Formula	Space group	System	Theory	Result
B2 LiHg	-	yttrium substituting for lithium (YLi), 1 in 16	r2SCAN meta-GGA	lattice parameter along the a axis 3.337 Å; doped-site bond distance d_avg, averaged over the 8 nearest neighbours 3.043 Å; relative variation of the volume per atom 4.019 %
Mg6SiSnGe	Imm2	-	GGA-PBE	vt (polycrystal) 3.631 km s⁻¹; ΘD (elastic) 417.9 K